First-principles data

At the PBE0-D3(BJ)/SMD//B3LYP-D4 with no outer waters level, the aqueous equilibrium [Ge(OH)5]⁻ + C6H8O7 ⇌ [Ge(C6H5O7)(OH)2(H2O)]⁻ + 2 H2O (ligand, in any protonation state: citrate) (remark: not checked against measurements, and ωB97M-V/SMD's mean absolute error on binding constants is 8.1 log units) shows a log Keq at 25 °C of 13.2.
According to r2SCAN-D4/SMD//B3LYP-D4 with 12 explicit outer waters, the reaction [GeF5(OH)]²⁻ + HF ⇌ [GeF6]²⁻ + H2O in aqueous solution (remark: not checked against measurements, and ωB97M-V/SMD's mean absolute error on binding constants is 1.8 log units) has a log Keq at 25 °C of 3.4.
According to ωB97M-V/SMD//B3LYP-D4 with no outer waters, the complexation reaction [WO2(C3H3O4)(OH)(H2O)] + C3H4O4 ⇌ [WO2(C3H3O4)2(H2O)] + H2O in aqueous medium (ligand, in any protonation state: malonate) (remark: not checked against measurements, and ωB97M-V/SMD's mean absolute error on binding constants is 8.1 log units) has a log Keq at 25 °C of -4.0 and a standard reaction Gibbs energy at 25 °C of 23.0 kJ mol⁻¹.
At the LC-ωPBE-D3(BJ)/SMD//B3LYP-D4 with no outer waters level, ligand substitution in aqueous medium ([NbO(OH)3(H2O)2] + C3H4O4 ⇄ [NbO(C3H2O4)(OH)(H2O)2] + 2 H2O) (ligand, in any protonation state: malonate) (remark: not checked against measurements, and ωB97M-V/SMD's mean absolute error on binding constants is 8.1 log units) shows a log Keq at 25 °C of 5.0.
According to PBE0-D3(BJ)/SMD//B3LYP-D4 with no outer waters and a literature proton hydration energy, the reaction of [TaO(OH)3(H2O)2] with NCS⁻ and H⁺ in water to give [Ta(NCS)(OH)4(H2O)] and H2O (ligand, in any protonation state: thiocyanate) (remark: not checked against measurements, and ωB97M-V/SMD's mean absolute error on binding constants is 8.1 log units) has a log Keq at 25 °C of 10.4.
At the ωB97M-V/SMD//B3LYP-D4 with 12 explicit outer waters level, the complexation reaction [WO2(OH)2(H2O)2] + H2O2 ⇌ [WO(O2)(OH)2(H2O)2] + H2O in aqueous medium (ligand, in any protonation state: peroxide) (remark: not checked against measurements, and ωB97M-V/SMD's mean absolute error on binding constants is 1.8 log units) shows a log Keq at 25 °C of 3.6 and a standard reaction Gibbs energy at 25 °C of -20.5 kJ mol⁻¹.
At the r2SCAN-D4/SMD//B3LYP-D4 with 12 explicit outer waters level, the formation of [PtCl(OH)3(H2O)2] and H2O from [Pt(OH)4(H2O)2], Cl⁻ and H⁺ in aqueous solution (remark: not checked against measurements, and ωB97M-V/SMD's mean absolute error on binding constants is 1.8 log units) shows a log Keq at 25 °C of 5.1.
According to ωB97M-V/SMD//B3LYP-D4 with no outer waters, the complexation reaction [Hf(OH)4(H2O)2] + C2H2O4 ⇌ [Hf(C2O4)(OH)2(H2O)3] + H2O in aqueous medium (ligand, in any protonation state: oxalate) (remark: not checked against measurements, and ωB97M-V/SMD's mean absolute error on binding constants is 8.1 log units) has a log Keq at 25 °C of 15.4 and a standard reaction Gibbs energy at 25 °C of -87.7 kJ mol⁻¹.
According to r2SCAN-D4/SMD//B3LYP-D4 with 12 explicit outer waters, the complexation reaction [SbF2(OH)(H2O)2] + HF ⇌ [SbF3(H2O)2] + H2O in aqueous medium (remark: not checked against measurements, and ωB97M-V/SMD's mean absolute error on binding constants is 1.8 log units; a structure keeps a stray imaginary mode) has a log Keq at 25 °C of 2.7.
According to ωB97M-V/SMD//B3LYP-D4 with 12 explicit outer waters plus a DLPNO-CCSD(T) correction found without them, the complexation reaction [WO2(OH)2(H2O)2] + H4SiO4 ⇌ [WO2(H3SiO4)(OH)(H2O)2] + H2O in aqueous medium (ligand, in any protonation state: silicate) (remark: not checked against measurements, and ωB97M-V/SMD's mean absolute error on binding constants is 1.8 log units) has a log Keq at 25 °C of 0.8.
According to PBE0-D3(BJ)/SMD//B3LYP-D4 with no outer waters, the aqueous equilibrium [MoO2(OH)2(H2O)] + C2H2O4 ⇌ [MoO2(C2O4)(H2O)2] + H2O (ligand, in any protonation state: oxalate) (remark: not checked against measurements, and ωB97M-V/SMD's mean absolute error on binding constants is 8.1 log units) has a log Keq at 25 °C of 0.5.
According to PBE0-D3(BJ)/SMD//B3LYP-D4 with no outer waters, the aqueous equilibrium [Ge(OH)4] + C6H6O2 ⇌ [Ge(C6H4O2)(OH)2(H2O)] + H2O (ligand, in any protonation state: catecholate) (remark: not checked against measurements, and ωB97M-V/SMD's mean absolute error on binding constants is 8.1 log units) has a log Keq at 25 °C of -2.4.